{"formula": "AlNbO4", "sg": "Pnc2", "case": "neutral O interstitial, 48-atom cell", "xc": "LDA", "theoretical max. energy gap near E_F [eV]": 3.073, "theoretical energy separation between the highest filled and lowest empty states [eV]": 3.073}
{"formula": "AlOCl", "sg": "Pmmn", "xc": "PBE+D3(BJ)", "theoretical max. energy gap near E_F [eV]": 5.786, "theoretical energy separation between the highest filled and lowest empty states [eV]": 5.786}
{"formula": "ZrSi3O8", "sg": "C2", "case": "N dopant on an O site (site 2 of 4), 1 in 16", "xc": "HSE06@PBE", "theoretical max. energy gap near E_F [eV]": 3.108, "theoretical energy separation between the highest filled and lowest empty states [eV]": 2.673, "total magnetization of the cell [Bohr magnetons]": 1, "largest on-site spin moment [Bohr magnetons]": 0.282}
{"formula": "corundum (Al2O3)", "case": "F dopant on an O site, 1 in 24", "xc": "PBEsol", "theoretical max. energy gap near E_F [eV]": 5.478, "theoretical energy separation between the highest filled and lowest empty states [eV]": 0.000, "experiment": "undoped Al2O3 (α, R-3c): band gap 8.7 eV (single crystal)"}